Calculated properties

Compound & Space group & Method & Calculated electronic band gap [eV] \\
\hline
monoclinic Zn6HgO7 & P21 & DFT-HSE06 & 1.72 \\
orthorhombic GaInS2 & Cmc21 & DFT-HSE06 & 2.18 \\